DFT results

We ran r²SCAN+rVV10 on the reaction TiCl4 → TiCl3* + Cl* on OH-terminated amorphous Al2O3 (7.2 OH nm⁻²) (1.11 nm² periodic slab model) (remark: an unconfirmed saddle; one patch of a glass that a learned potential made; other bonds change too; the saddle may be that of another motion; the slab has a lower form) and found that its QTAIM charge of the reacting Al atom at the transition state is 2.58 e, its QTAIM charge of the reacting O atom at the transition state is -1.58 e, its QTAIM charge of the reacting Ti atom at the transition state is 2.17 e and its QTAIM charge of the reacting Cl atom at the transition state is -0.83 e.